DFT results

Q: What does r2SCAN give for Mn_V (site 2 of 3) in V5B6 (space group Cmmm) (1 in 20)?
A: The substitution energy is 1.3 eV.